Calculated properties

- cubic scandium sesquioxide [Ia-3], Zr_Sc–N_O complex, 0 charge state, on the scandium site with 6 oxygen neighbors between 2.08 and 2.16 Å: DFT (r2SCAN) mean Bader charge on 2 O atoms at 2.3 Å from the defect centre -1.38 e, Bader charge of one O atom 2.5 Å from the defect center -1.38 e, mean Bader charge on 2 Sc atoms at 2.5 Å from the defect centre 2.04 e, Bader charge of one O atom 2.6 Å from the defect center -1.39 e, Bader charge of one Sc atom 2.8 Å from the defect center 2.04 e, Bader charge of one O atom 3.0 Å from the defect center -1.39 e
- amorphous In-Ga-Zn-O (In:Ga:Zn = 1:3:6), Zn atom (bonded to 4 O; 3.49 Å from the defect) at an O vacancy holding one H (charge +1; as H on metal; the missing O was bonded to 1 Ga and 2 Zn; nearest metals Zn at 1.8 Å, Ga at 1.8 Å, Ga at 2.8 Å, Zn at 2.9 Å and Zn at 3.4 Å): HSE06 on r2SCAN geometries (remark: such values missed their lab check; a learned potential made the glass) ⁶⁷Zn C_Q 24.8 MHz
- protonolysis reaction BCl(OH)2(g) + H2O(g) → B(OH)3(g) + HCl(g): transition-state theory with Eckart tunneling on PBE0-D3(BJ)//ωB97X-D3(BJ) (remark: the same calculation in ωB97M-V missed its lab check on rates) log10 k at 100 °C (high-pressure limit, k in cm³ molecule⁻¹ s⁻¹) -19.6, log10 k at 200 °C (high-pressure limit, k in cm³ molecule⁻¹ s⁻¹) -18.2, log10 k at 300 °C (high-pressure limit, k in cm³ molecule⁻¹ s⁻¹) -17.3, log10 k at 400 °C (high-pressure limit, k in cm³ molecule⁻¹ s⁻¹) -16.6
- amorphous In-Ga-Zn oxide (In:Ga:Zn = 5:1:3), O atom (bonded to 1 In, 1 Ga and 1 Zn; 1.79 Å from the defect) at interstitial H (charge +1; as a hydroxyl; nearest metals Ga at 2.5 Å, In at 2.6 Å, In at 2.6 Å, In at 2.9 Å and In at 3.1 Å): LAK on r2SCAN geometries (remark: such values missed their lab check; a learned potential made the glass) ¹⁷O QCC (C_Q) -3.81 MHz
- clean In0.5Ga0.5As(110) surface, C atom (bonded to 3 H and N; one of 2 alike) of intact adsorbed SiMe3(NMe2), surface coverage 0.69 nm⁻²: PBEsol ΔSCF on r2SCAN+rVV10 geometries (remark: not checked against measurements; the alloy is an ordered stand-in) ΔE_B(C 1s) relative to C bound to one N and 3 H in gaseous (CH3)3SiN(CH3)2 -0.70 eV
- amorphous Ta2O5, one triplet O2 molecule, at one cell's bottleneck, in a ring of 6 Ta and 6 O atoms, centred 1.22 Å from the nearest atom of the undisturbed glass, closest contact O to O 2.34 Å: PBE0-D3(BJ) on r2SCAN+rVV10 geometries (remark: not checked against measurements; a learned potential made the glass; bonds of the glass change; the search can miss sites where the gas takes an electron or reacts) bottleneck energy of the easiest permeation path through the glass, relative to the permeant in vacuum 2.89 eV, overall diffusion barrier along the optimal minimum-energy path (MEP) through the glass, referenced to the lowest-energy site 3.15 eV
- elemental tantalum [Im-3m], V_Ta–Zr_Ta complex, lowest-energy state along the hop path: RPBE (remark: the same calculation in PBEsol missed its lab check) P_min, lowest principal value of the elastic dipole tensor P_ij (P > 0 for expansion) -8.4 eV, intermediate eigenvalue of the elastic dipole tensor (positive for lattice expansion) -3.3 eV, highest principal component of the elastic dipole tensor, P_max (positive for expansion of the host) -3.3 eV
- equilibrium [Sb(OH)6]⁻ + C4H6O6 ⇌ [Sb(C4H4O6)(OH)4]⁻ + 2 H2O in aqueous solution, ligand, in any protonation state: L-tartrate: DLPNO-CCSD(T)/CBS//B3LYP-D4 plus ωB97M-V/SMD solvation with no outer waters (remark: not checked against measurements, and ωB97M-V/SMD's mean absolute error on binding constants is 9.3 log units) base-10 logarithm of the equilibrium constant at 25 °C 10.0
- NH2/NH-terminated β-Si3N4(0001) (6.0 NH2 nm⁻², 6.0 NH nm⁻²), band of the symmetric N-H stretch of hydrogen-bonded NH2 bonded to Si (one mode per cell) at the reacting site before the step N-MoF5* + NH3 → N-MoF4(NH2)* + HF (earlier: MoF6 binds at N-H and loses F as HF; one surface proton had also moved), computational cell 1.5 nm² in area: r2SCAN+rVV10 hydrogen-bond H···acceptor distance (F or N acceptor) 2.38 angstrom
- a free-standing (110) film of 6 cation layers cut from tetragonal (P42/nmc) Hf0.5Zr0.5O2, indexed on a 3.6 × 3.6 × 5.2 Å cell, Hf and Zr in alternate planes, with 2 × (O added as a peroxide) on each face per 26 Å² cell: r2SCAN+rVV10 (remark: not checked against measurements; it may have no barrier to the lower form; only metastable) surface stress σ_s parallel to the 5.06 Å side of the cell (+ tensile, − compressive) 7.80 N/m, surface stress perpendicular to the 5.06 Å cell edge (tensile positive) 8.38 N/m, absolute in-plane shear surface stress parallel to the 5.06 Å cell edge 0.01 N/m
- silver at the Σ17 (530) symmetric grain boundary with tilt axis [001] in body-centred cubic molybdenum, substituted for Mo, areal solute concentration 1.15 atoms/nm²: PBEsol + Landauer transport (remark: the same calculation in r2SCAN missed its lab check on pure metals' clean boundaries; may not be converged) ΔRA relative to the clean boundary 0.006 fΩ m², Sharvin-corrected specific resistance 0.817 fΩ m², R̄ 50.3 %, Landauer conductance per unit area 0.6148 ×10¹⁵ S/m²
- reaction Rh(C2H4)2(Cp)* → Rh(cyclo[CCHCHCHCH])(C2H4)2* + H* on Rh(211) precovered with 1.7 (Cp) per nm², slab area 1.78 × 10⁻¹⁴ cm² per cell: rev-vdW-DF2 (remark: this method missed its lab check on clean surfaces' barriers; the layer rearranges into a higher form than its reference, and a lower one may exist; the search may have missed a lower arrangement of the layer) transition-state level on the energy profile, with the gas-phase reactant as zero -1.88 eV
- Ga atom inserted into amorphous TiSi, largest interstitial voids as initial sites, relaxed, arithmetic mean over sites: RPBE on r2SCAN geometries (remark: the same calculation in r2SCAN missed its lab check; a learned potential made the glass; single hops understate the barrier to diffusion) single-hop diffusion barrier, easiest hop 0.90 eV, transition-state solution energy for the easiest hop, relative to bulk gallium 1.53 eV
- α-cristobalite SiO2(101) with 4.9 single silanols per nm², Mo atom (bonded to 5 Cl, and to O of the surface) of intact adsorbed MoCl5, coverage 0.61 per nm²: HSE06 ΔSCF on r2SCAN+rVV10 geometries (remark: not checked against measurements; about the mean of a spin-split line; less sure for a transition metal in a compound) Mo 3d5/2 chemical shift relative to Mo bonded to 6 C in gas-phase hexacarbonylmolybdenum(0) 4.17 eV
- alpha-aluminum(III) oxide [R-3c], Ru_i, q = -1, S = 1/2, approximately C1 symmetry: r2SCAN on HSE06 geometries (remark: this charge is never the stable one) net unpaired spin on all aluminum atoms combined 0.04 electrons, net unpaired spin on all oxygen atoms combined 0.23 electrons, net unpaired spin on all ruthenium atoms combined 0.72 electrons
- molybdenum monophosphide [P-6m2], Mn_i: optB86b-vdW on r2SCAN geometries (remark: not checked against measurements) solution energy of Mn relative to bulk Mn 3.74 eV
- columbium [Im-3m], Cu on Nb's site at the 1/2⟨111⟩ edge dislocation, 1/2⟨111⟩(110) slip system, dislocation line along ⟨112⟩, one defect every 8.0 Å along the dislocation: DFT (PBEsol) distance between Cu and its closest neighboring atom in the bulk 2.81 angstrom, q_Löwdin(Cu), bulk 0.63 e
- the reaction 73/5 CuAl(s) + Cu(P(CH3)3)(acac)(g) → 26/15 Cu9Al4(s) + 2/3 Al2O3(s) + 4/3 Al4C3(s) + AlP(s) + 4 CH4(g), acac: acetylacetonate: rev-vdW-DF2 (remark: this method missed its lab check, putting depositions too far uphill) electronic energy of reaction -10.43 eV, reaction free energy at 200 °C with each gas at 1 bar -11.94 eV, reaction free energy at 300 °C with each gas at 1 bar -12.18 eV, reaction free energy at 400 °C with each gas at 1 bar -12.42 eV
- amorphous In-Zn oxide (In:Zn = 1:5), Zn atom (bonded to 4 O; to 5 O without the defect; 3.47 Å from the defect) at an O vacancy holding two H (charge 0; as two H on metals; the missing O was bonded to 4 Zn; nearest metals Zn at 1.9 Å, Zn at 1.9 Å, Zn at 2.3 Å, Zn at 2.4 Å and Zn at 3.1 Å): DFT (r2SCAN) (remark: such values missed their lab check; a learned potential made the glass) ⁶⁷Zn C_Q 33.1 MHz, EFG asymmetry parameter η 0.24
- bare Al(111), reaction C5H5* + H* → CpH (ligand's removal by adsorbed hydrogen; following CpH → C5H5* + H*), 1.10 nm² cell: transition-state theory on RPBE//r2SCAN+rVV10 (remark: not checked against measurements) decadic logarithm of the kinetic constant for passing over the barrier, k in s⁻¹, at 100 °C 4.1, decadic logarithm of the kinetic constant for passing over the barrier, k in s⁻¹, at 200 °C 5.9, decadic logarithm of the kinetic constant for passing over the barrier, k in s⁻¹, at 300 °C 7.0, decadic logarithm of the kinetic constant for passing over the barrier, k in s⁻¹, at 400 °C 7.8
- Cl-terminated Si0.5Ge0.5(100)-(2×1) with one Cl per dimer atom, etch step H(g) → H (on the site's neighbour Ge), with the surface's Si-Ge parted (the first reaction of H• near the Si-Ge back bond of (*Ge)2SiCl2; once the site has reacted with 1 Cl2), near the site: one Ge that starts bonded to Si at 2.37, Si at 2.39, Si at 2.42 and Ge at 2.47 Å, 1.22 nm² cell: RPBE//r2SCAN+rVV10 (remark: r2SCAN+rVV10 missed its lab check on barriers; another bond may react more easily; includes the strain of a crowded layer; one random arrangement of the alloy; semilocal DFT tends to lower or remove radicals' barriers; the saddle may be that of another motion) intrinsic activation barrier (referenced to the adsorbed reactants) 0.14 eV, TS energy relative to isolated reactants 0.25 eV, reverse barrier height 1.26 eV, overall E_a (max. rise from any state to a later state) 0.25 eV
- O vacancy occupied by a single H atom in amorphous In-Sn-Zn-O (In:Sn:Zn = 1:1:1), E_F at the CBM, chemical potentials referenced to ½O2 and ½H2: DD-PBE0 (remark: a learned potential made the glass; not checked against measurements) std. dev. of formation energy over sites, q = +1 0.26 eV
- SiH3Cl adsorbed on Si-terminated MnP-type RhSi(011) (axes b < a < c) precovered with 12.6 Si per nm², slab area 1.58 × 10⁻¹⁴ cm² per cell: rev-vdW-DF2 (remark: the search may have missed a lower arrangement of the layer) intra-adsorbate Si–H bond length 1.49 angstrom, intra-adsorbate Si–Cl bond length 2.08 angstrom
- reactant complex of the gas-phase silylation MoO2(acac)2 + SiH2Cl2 → MoO2(SiHCl2)(acac) + Hacac, singlet; Hacac: acetylacetone (enol), acac: acetylacetonate: r2SCAN-D4//ωB97X-D3(BJ) (remark: not checked against measurements) enthalpy relative to the separated reactants at 298 K -26.1 kJ/mol